Formula	Symmetry	System	Functional	Remark	ΔE_f [eV]
ordered Cd0.25Hg0.75Te	Pmm2	neutral interstitial Te, 32 atoms per supercell, pure elements as reference	GGA-PBEsol	doubtful	1.31
ordered Ta0.5Nb0.5Ru3	C2/m	neutral missing Ta atom, 32 atoms per supercell, pure elements as reference	r²SCAN	-	3.88